Calculated properties

| Compound | Symmetry | Case | Theory | Remark | V/N [Å3/atom] |
|---|---|---|---|---|---|
| ZrFe6Ge4Si2 | P6/mmm | - | HSE06 | doubtful: this method may have relaxed the cell to another structure than the given one | 14.2 |
| Ba₃PdO₄ | #167 | - | PBEsol | - | 18.3 |
| Na₄ZnP₂ | #166 | - | SOGGA | - | 24.4 |
| ordered In₀.₅Al₀.₅Te | #8 | +1.5% uniaxial strain along [100] | SevenNet-l3i5 (machine-learned potential) | - | 33.4 |